Calculated properties

Crystal	Symmetry	Method	Electric field gradient (EFG) Vzz at bismuth nuclei [×10²¹ V/m²]	Bi quadrupolar asymmetry parameter ηQ	Bi NQCC (absolute value) [MHz]	Highest NQR transition frequency for Bi [MHz]
Pb5Bi2S8	P-3m1	r2SCAN+rVV10	3.04	0.00	31.0	5.17